Simulation summary

Q: What does r²SCAN+rVV10 give for AuBa6Pt2 in P-31m?
A: The average net Bader charge per Ba atom is 0.84 e, the average net Bader charge per Pt atom is -1.78 e and the average net Bader charge per Au atom is -1.49 e.